Simulation summary

1. Ga$_{2}$AlAsSe$_{3}$ (No. 8), (10-1) slab: DFT-r2SCAN surface energy σ 0.5 J m-2
2. Y$_{3}$Si$_{2}$ (No. 127), (210) slab: DFT-r2SCAN surface energy σ 1.3 J m-2
3. FeB$_{2}$ (No. 62), (101) slab, no spin: DFT-r2SCAN surface energy σ 2.9 J m-2
4. Sm$_{2}$Pd$_{5}$Cu$_{5}$ (No. 47), (111) slab: DFT-r2SCAN surface energy σ 1.6 J m-2
5. alpha-GeTe, (0001) slab: DFT-r2SCAN (remark: may be polar) surface energy σ 0.2 J m-2
6. ThPb (No. 141), (116) slab: DFT-r2SCAN surface energy σ 0.9 J m-2
7. Sc$_{3}$TeS (No. 11), (20-3) slab: DFT-r2SCAN surface energy σ 0.9 J m-2
8. Cu$_{2}$ZrIn (No. 225), (110) slab: DFT-r2SCAN surface energy σ 1.6 J m-2
9. Y$_{2}$ScGa$_{3}$O$_{9}$ (No. 185), (10-10) slab: DFT-r2SCAN surface energy σ 1.2 J m-2
10. Ba$_{3}$In$_{4}$Bi$_{4}$ (No. 71), (012) slab: r²SCAN+rVV10 surface energy σ 0.5 J m-2
11. SrPd2Ag3 (P6/mmm), (21-31) surface: DFT-r2SCAN surface energy σ 1.1 J m-2
12. Mg$_{3}$AuGa$_{3}$ (No. 12), (111) slab: DFT-r2SCAN surface energy σ 0.8 J m-2